## clean ruthenium (0001) surface, bis(ethylcyclopentadienyl)ruthenium adsorbed on a full inhibitor layer of CF3C2H4SH (bound by CF3C2H4SH → C3H4SF3* + ½ H2; 5.7 per nm²), 1.57 nm² cell, gas at 10 Pa
transition-state theory on rev-vdW-DF2//r2SCAN+rVV10 results
remark: not checked against measurements; with estimated vibrations
base-10 logarithm of the equilibrium fractional coverage of the intact adsorbate at 250 °C, without reactions: -10.7

## bare TiN(100) slab, reaction ZrCp(NMe2)3 → Zr(C5H5)(NMe2)2* + NMe2* (ZrCp(NMe2)3 = (cyclopentadienyl)tris(dimethylamido)zirconium), 1.16 nm² cell
RPBE//r2SCAN+rVV10 results
remark: r2SCAN+rVV10 missed its lab check on barriers; a higher saddle may lie on the way; a structure isn't fully relaxed; crowded by its periodic images
activation barrier from the adsorbed state: 0.85 eV
apparent barrier (transition state vs. separated reactants): 2.29 eV

## amorphous SiO₂ with 4.1 OH/nm², reaction [C10H22Si]H* + RuO4 → [C10H22Si]ORuO2(OH)* at a full inhibitor layer of (dimethylamino)dimethyl(octyl)silane (bound by SiMe2(nOct)(NMe2) + H* → SiC10H23* + C2H7N; 2.8 per nm²), 1.45 nm² cell, gas at 10 Pa
transition-state theory on optB88-vdW//r2SCAN+rVV10 results
remark: not checked against measurements; one patch of a glass that a learned potential made; the reference layer relaxed to a lower form; the slab has a lower form; with estimated vibrations
log10(net TOF / s⁻¹) at 150 °C, without competing reactions: -3.5
log10(net TOF / s⁻¹) at 250 °C, without competing reactions: -2.8
log10(net TOF / s⁻¹) at 350 °C, without competing reactions: -3.9

## amorphous HfO₂ with 6.7 OH/nm², reaction [C4H9S]* + Y(MeCp)3 → MeCp* + [C4H9S]Y(MeCp)2 (Y(MeCp)3 = tris(methylcyclopentadienyl)yttrium) at a full inhibitor layer of butanethiol (bound by BuSH + OH* → C4H9S* + H2O; 3.3 per nm²), 1.19 nm² cell, gas at 10 Pa
transition-state theory on ωB97M-V//r2SCAN+rVV10 results
remark: not checked against measurements; in the adsorbed product the ligand only bridges to the surface; one patch of a glass that a learned potential made; with estimated vibrations
E_a for desorption of the gaseous product (Arrhenius, 250 °C): 1.69 eV
base-10 logarithm of the product desorption rate constant in s⁻¹ at 250 °C: 5.0

## W(110), with half a layer of O in threefold hollows (2×1), MoCl5 adsorbed on a full inhibitor layer of aniline (bound by aniline → C6H6N* + ½ H2; 3.5 per nm²), less one molecule per cell,, 1.70 nm² cell
r2SCAN+rVV10 results
smallest separation between an Cl atom of the molecule and an H atom of an inhibitor: 2.04 Å
d(Cl_ads–W_surf), shortest: 2.60 Å
h(Mo) of the precursor above the uppermost heavy atom of the unperturbed layer: -0.7 Å
net QTAIM (Bader) charge of the adsorbed species: -0.77 e

## clean copper (111) surface, reaction TiBr4 → TiBr3* + Br* at a full inhibitor layer of aniline (bound by aniline → C6H6N* + ½ H2; 5.4 per nm²), 1.48 nm² cell
rev-vdW-DF2//r2SCAN+rVV10 results
remark: not checked against measurements; a surface atom is drawn up, over an unknown barrier; the inhibitors move aside, over an unknown barrier; the top may be a constrained point on the way into the layer; the top of the way in, as none of the reaction's own was located
apparent barrier (transition state vs. separated reactants): 2.63 eV
shift of the transition-state energy by the inhibitor, inhibited less uninhibited surface, each at its best site: 3.81 eV

## native-oxide model for ruthenium consisting of a disordered RuO₂ layer on Ru(0001) with 3.8 OH per square nanometre, dichlorobis(cyclopentadienyl)hafnium adsorbed, 1.57 nm² cell
transition-state theory on r2SCAN+rVV10 results
remark: not checked against measurements; includes a rearrangement of the surface; one patch of a glass that a learned potential made
activation energy of non-dissociative desorption at 250 °C (Arrhenius): 1.42 eV
log10 of the pre-exponential for desorption of the adsorbed molecule without reaction, in s⁻¹, at 250 °C: 18.2
log10 k_des (k_des in s⁻¹) for desorption of the intact molecule at 150 °C: 1.3
log10 k_des (k_des in s⁻¹) for desorption of the intact molecule at 250 °C: 4.5
log10 k_des (k_des in s⁻¹) for desorption of the intact molecule at 350 °C: 6.7
log10 k_des (k_des in s⁻¹) for desorption of the intact molecule at 450 °C: 8.3

## amorphous Ta2O5 with 4.7 OH per nm², carrying the product of O-H* + Ru(acac)3 → O-Ru(acac)2* + Hacac, reaction Ru(acac)2* + H2 → RuH(acac)* + Hacac, 1.27 nm² cell
optB88-vdW//r2SCAN+rVV10 results
remark: not checked against measurements; one patch of a glass that a learned potential made; the slab has a lower form
energy cost of desorbing the volatile by-product: 0.73 eV